First-principles data

Crystal & Symmetry & Case & Functional & Remark & Result \\
\hline
orthorhombic TiNiSi & Pnma & hole-type charge carriers & r2SCAN + spin-orbit coupling & The undoped crystal's own electrons and holes change the coefficient by 10 μV/K or more up to 10²¹ per cm³ at 300 K, up to 10²¹ at 600 K and up to 10²¹ at 900 K, and the second set's often at heavier doping and lower temperature too. Those values, of which some even have their sign reversed, hang on the overlap, and on giving electrons and holes the same relaxation time. HSE06 gives these bands no gap & thermopower S with 1e+18 carriers/cm³ at 300 K -26 uV/K; thermopower S with 1e+19 carriers/cm³ at 300 K -25 uV/K; thermopower S with 1e+20 carriers/cm³ at 300 K -20 uV/K; thermopower S with 1e+21 carriers/cm³ at 300 K 54 uV/K \\
PbSe2 & Pa-3 & holes & r2SCAN + spin-orbit coupling & The undoped crystal's own electrons and holes change the coefficient by 10 μV/K or more up to 10¹⁸ per cm³ at 300 K, up to 10¹⁹ at 600 K and up to 10¹⁹ at 900 K, and the second set's often at heavier doping and lower temperature too. Those values hang on the gap, and on giving electrons and holes the same relaxation time. r2SCAN usually makes a gap too narrow. HSE06 gives these bands a gap of 0.32 eV & thermopower S with 1e+18 carriers/cm³ at 300 K 298 uV/K; thermopower S with 1e+19 carriers/cm³ at 300 K 151 uV/K; thermopower S with 1e+20 carriers/cm³ at 300 K 55 uV/K \\
monoclinic Bi$_3$InSn$_2$Se$_8$ & C2/m & hole-type charge carriers & HSE06 + spin-orbit coupling & - & thermopower S with 1e+18 carriers/cm³ at 300 K -68 uV/K; thermopower S with 1e+19 carriers/cm³ at 300 K 229 uV/K; thermopower S with 1e+20 carriers/cm³ at 300 K 139 uV/K; thermopower S with 1e+21 carriers/cm³ at 300 K 29 uV/K \\
tetragonal Ag$_4$TeO$_5$ & I4/m & n-type conduction & HSE06 + spin-orbit coupling & - & thermopower S with 1e+18 carriers/cm³ at 300 K -395 uV/K; thermopower S with 1e+19 carriers/cm³ at 300 K -208 uV/K; thermopower S with 1e+20 carriers/cm³ at 300 K -69 uV/K \\
pyrite-type SiP$_2$ & Pa$\bar{3}$ & hole-type charge carriers & r2SCAN + spin-orbit coupling & The undoped crystal's own electrons and holes change the coefficient by 10 μV/K or more up to 10²¹ per cm³ at 300 K, up to 10²¹ at 600 K and up to 10²¹ at 900 K, and the second set's often at heavier doping and lower temperature too. Those values hang on the overlap, and on giving electrons and holes the same relaxation time. r2SCAN can close a real gap. HSE06 gives these bands no gap & thermopower S with 1e+18 carriers/cm³ at 300 K 8 uV/K; thermopower S with 1e+19 carriers/cm³ at 300 K 8 uV/K; thermopower S with 1e+20 carriers/cm³ at 300 K 8 uV/K; thermopower S with 1e+21 carriers/cm³ at 300 K 7 uV/K \\
monoclinic Zn$_3$Te$_2$Se & Cc & hole-type charge carriers & HSE06 + spin-orbit coupling & - & thermopower S with 1e+18 carriers/cm³ at 300 K 448 uV/K; thermopower S with 1e+19 carriers/cm³ at 300 K 262 uV/K; thermopower S with 1e+20 carriers/cm³ at 300 K 112 uV/K; thermopower S with 1e+21 carriers/cm³ at 300 K 32 uV/K \\
trigonal BaAgScF$_6$ & P$\bar{3}$1c & hole-type charge carriers & r2SCAN + spin-orbit coupling & The holes are so heavy that they may hop rather than move in bands, which the calculation assumes & thermopower S with 1e+18 carriers/cm³ at 300 K 848 uV/K; thermopower S with 1e+19 carriers/cm³ at 300 K 649 uV/K; thermopower S with 1e+20 carriers/cm³ at 300 K 451 uV/K; thermopower S with 1e+21 carriers/cm³ at 300 K 252 uV/K \\
rhombohedral Rb$_6$OBr$_4$ & R$\bar{3}$c & n-type conduction & r2SCAN + spin-orbit coupling & - & thermopower S with 1e+18 carriers/cm³ at 300 K -372 uV/K; thermopower S with 1e+19 carriers/cm³ at 300 K -185 uV/K; thermopower S with 1e+20 carriers/cm³ at 300 K -55 uV/K \\
tetragonal In$_2$GeTe$_4$ & I$\bar{4}$2m & n-type conduction & HSE06 + spin-orbit coupling & - & thermopower S with 1e+18 carriers/cm³ at 300 K -385 uV/K; thermopower S with 1e+19 carriers/cm³ at 300 K -209 uV/K; thermopower S with 1e+20 carriers/cm³ at 300 K -74 uV/K; thermopower S with 1e+21 carriers/cm³ at 300 K -23 uV/K \\
monoclinic Al(SO$_4$)F & C2/c & n-type conduction & HSE06 + spin-orbit coupling & - & thermopower S with 1e+18 carriers/cm³ at 300 K -410 uV/K; thermopower S with 1e+19 carriers/cm³ at 300 K -219 uV/K; thermopower S with 1e+20 carriers/cm³ at 300 K -71 uV/K \\
rhombohedral InSbTe$_2$ & R3m & hole-type charge carriers & r2SCAN + spin-orbit coupling & The undoped crystal's own electrons and holes change the coefficient by 10 μV/K or more up to 10²⁰ per cm³ at 300 K, up to 10²⁰ at 600 K and up to 10²⁰ at 900 K, and the second set's often at heavier doping and lower temperature too. Those values hang on the overlap, and on giving electrons and holes the same relaxation time. r2SCAN can close a real gap. HSE06 gives these bands no gap & thermopower S with 1e+18 carriers/cm³ at 300 K 15 uV/K; thermopower S with 1e+19 carriers/cm³ at 300 K 21 uV/K; thermopower S with 1e+20 carriers/cm³ at 300 K 57 uV/K; thermopower S with 1e+21 carriers/cm³ at 300 K 27 uV/K \\
tetragonal CaCu$_2$Ge$_2$ & I4/mmm & n-type conduction & r2SCAN + spin-orbit coupling & The undoped crystal's own electrons and holes change the coefficient by 10 μV/K or more up to 10²¹ per cm³ at 300 K, up to 10²¹ at 600 K and up to 10²¹ at 900 K, and the second set's often at heavier doping and lower temperature too. Those values, of which some even have their sign reversed, hang on the overlap, and on giving electrons and holes the same relaxation time. r2SCAN can close a real gap & thermopower S with 1e+18 carriers/cm³ at 300 K 2 uV/K; thermopower S with 1e+19 carriers/cm³ at 300 K 2 uV/K; thermopower S with 1e+20 carriers/cm³ at 300 K 2 uV/K; thermopower S with 1e+21 carriers/cm³ at 300 K 2 uV/K \\
hexagonal ZrBeSi & P6$_3$/mmc & n-type conduction & HSE06 + spin-orbit coupling & - & thermopower S with 1e+18 carriers/cm³ at 300 K -14 uV/K; thermopower S with 1e+19 carriers/cm³ at 300 K -15 uV/K; thermopower S with 1e+20 carriers/cm³ at 300 K -19 uV/K; thermopower S with 1e+21 carriers/cm³ at 300 K -28 uV/K \\
monoclinic BaAl$_2$P$_2$ & P2$_1$/c & n-type conduction & HSE06 + spin-orbit coupling & - & thermopower S with 1e+18 carriers/cm³ at 300 K -541 uV/K; thermopower S with 1e+19 carriers/cm³ at 300 K -346 uV/K; thermopower S with 1e+20 carriers/cm³ at 300 K -169 uV/K; thermopower S with 1e+21 carriers/cm³ at 300 K -61 uV/K \\
orthorhombic Hg$_2$CdSe$_2$S & Cmc2$_1$ & hole-type charge carriers & r2SCAN + spin-orbit coupling & The undoped crystal's own electrons and holes change the coefficient by 10 μV/K or more up to 10¹⁹ per cm³ at 300 K, up to 10¹⁹ at 600 K and up to 10²⁰ at 900 K, and the second set's often at heavier doping and lower temperature too. Those values, of which some even have their sign reversed, hang on the gap, and on giving electrons and holes the same relaxation time. r2SCAN usually makes a gap too narrow. HSE06 gives these bands a gap of 0.54 eV & thermopower S with 1e+18 carriers/cm³ at 300 K 3 uV/K; thermopower S with 1e+19 carriers/cm³ at 300 K 287 uV/K; thermopower S with 1e+20 carriers/cm³ at 300 K 143 uV/K; thermopower S with 1e+21 carriers/cm³ at 300 K 54 uV/K \\
monoclinic PbTi$_2$O$_6$ & C2/m & n-type conduction & HSE06 + spin-orbit coupling & - & thermopower S with 1e+18 carriers/cm³ at 300 K -454 uV/K; thermopower S with 1e+19 carriers/cm³ at 300 K -261 uV/K; thermopower S with 1e+20 carriers/cm³ at 300 K -102 uV/K; thermopower S with 1e+21 carriers/cm³ at 300 K -38 uV/K \\
chalcopyrite-type ZnGeP$_2$ & - & hole-type charge carriers & r2SCAN + spin-orbit coupling & - & thermopower S with 1e+18 carriers/cm³ at 300 K 469 uV/K; thermopower S with 1e+19 carriers/cm³ at 300 K 286 uV/K; thermopower S with 1e+20 carriers/cm³ at 300 K 142 uV/K; thermopower S with 1e+21 carriers/cm³ at 300 K 42 uV/K \\
orthorhombic Cu$_2$ZnSiTe$_2$Se$_2$ & Fmm2 & n-type conduction & HSE06 + spin-orbit coupling & - & thermopower S with 1e+18 carriers/cm³ at 300 K -320 uV/K; thermopower S with 1e+19 carriers/cm³ at 300 K -146 uV/K; thermopower S with 1e+20 carriers/cm³ at 300 K -52 uV/K \\
orthorhombic AlPSe$_2$S$_2$ & P222 & hole-type charge carriers & r2SCAN + spin-orbit coupling & - & thermopower S with 1e+18 carriers/cm³ at 300 K 562 uV/K; thermopower S with 1e+19 carriers/cm³ at 300 K 365 uV/K; thermopower S with 1e+20 carriers/cm³ at 300 K 181 uV/K; thermopower S with 1e+21 carriers/cm³ at 300 K 44 uV/K \\
Ca5Ta4O15 & P-3m1 & electrons & HSE06 + spin-orbit coupling & - & thermopower S with 1e+18 carriers/cm³ at 300 K -513 uV/K; thermopower S with 1e+19 carriers/cm³ at 300 K -320 uV/K; thermopower S with 1e+20 carriers/cm³ at 300 K -162 uV/K; thermopower S with 1e+21 carriers/cm³ at 300 K -69 uV/K \\
SmF3 & Pnma & holes & HSE06 & The holes are so heavy that they may hop rather than move in bands, which the calculation assumes & thermopower S with 1e+18 carriers/cm³ at 300 K 831 uV/K; thermopower S with 1e+19 carriers/cm³ at 300 K 632 uV/K; thermopower S with 1e+20 carriers/cm³ at 300 K 434 uV/K; thermopower S with 1e+21 carriers/cm³ at 300 K 240 uV/K \\
tetragonal Cu$_3$AsO$_4$ & I$\bar{4}$2m & hole-type charge carriers & r2SCAN + spin-orbit coupling & The undoped crystal's own electrons and holes change the coefficient by 10 μV/K or more up to 10²¹ per cm³ at 300 K, up to 10²¹ at 600 K and up to 10²¹ at 900 K, and the second set's often at heavier doping and lower temperature too. Those values, of which some even have their sign reversed, hang on the overlap, and on giving electrons and holes the same relaxation time. r2SCAN can close a real gap. HSE06 gives these bands a gap of 0.39 eV & thermopower S with 1e+18 carriers/cm³ at 300 K -17 uV/K; thermopower S with 1e+19 carriers/cm³ at 300 K -16 uV/K; thermopower S with 1e+20 carriers/cm³ at 300 K -13 uV/K; thermopower S with 1e+21 carriers/cm³ at 300 K 15 uV/K \\
NaBN2H6 & P21/c & holes & HSE06 + spin-orbit coupling & The holes are so heavy that they may hop rather than move in bands, which the calculation assumes & thermopower S with 1e+18 carriers/cm³ at 300 K 774 uV/K; thermopower S with 1e+19 carriers/cm³ at 300 K 576 uV/K; thermopower S with 1e+20 carriers/cm³ at 300 K 377 uV/K; thermopower S with 1e+21 carriers/cm³ at 300 K 178 uV/K \\
In2TeS2 & I41md & holes & HSE06 + spin-orbit coupling & - & thermopower S with 1e+18 carriers/cm³ at 300 K 565 uV/K; thermopower S with 1e+19 carriers/cm³ at 300 K 372 uV/K; thermopower S with 1e+20 carriers/cm³ at 300 K 216 uV/K; thermopower S with 1e+21 carriers/cm³ at 300 K 105 uV/K \\